Calculated properties

Within DFT (PBEsol), the (221) surface of KSn3Te4 (Cmmm) is found to have a surface formation energy of 0.24 J/m2.